r2SCAN with HSE06's shift gives glassy Ga–Ge–Te–Se (8 at.% Ga, 20 at.% Ge, 56 at.% Te and 16 at.% Se) (remark: a learned potential made the glass; this method failed a lab check: Tauc gap, between like materials) a computed E_Tauc of 0.668 eV.
r2SCAN+rVV10 gives glassy TaGeOx (Ta:Ge = 80:20) (remark: a learned potential made the glass) a dens. of 6.898 g/cm3, an elastic modulus of 88.9 GPa, an average cation CN of 5.37, an average bond distance of 1.925 Å and a ΔE_form of -2.79 eV atom⁻¹.
r2SCAN with HSE06's shift predicts that glassy ZnGaWSiOx (Zn:Ga:W:Si = 44:27:20:9) (remark: a learned potential made the glass) has a computed E_Tauc of 4.09 eV and a refractive index (633 nm) of 1.895.
DFT-r2SCAN gives glassy Si-Zr-Y-O-N (cation ratio Si:Zr:Y = 77:14:9, N/(N+O) = 0.47) (remark: a learned potential made the glass) a static relative permittivity of 9.55.